GaAgGeSe₄ in I4̄, temp. 300 K; r²SCAN+rVV10; cubic forces at classical thermal displacements percent of harmonic 19; four phonon percent of heat carrying phonons scattering 16; tunnelling percent of conductivity 3